Simulation summary

[LDA (VWN)] Br4O4Sc3V in Fmm2, No. 42, pressure: 6 GPa: largest single-site spin moment (m_max) = 1.601 Bohr magnetons